Calculated properties

tetragonal La2Ba2O5 (space group P4/mmm, no. 123), on the lattice of Ba2Y2O5
functional: r2SCAN
me*: 0.68 m_e

tetragonal TaRb2FrTe4 (space group P-42m, no. 111), P222 order with 67% unlike pairs
functional: PBEsol
me*: 0.77 m_e

CaAg2S2 (space group P-3m1), at 10 GPa
functional: PBEsol
me*: 0.18 m_e

La3Cu3Bi4 (space group I-43d)
functional: EV93
remark: doubtful: the gap is so narrow that the bands may be inverted
me*: 0.25 m_e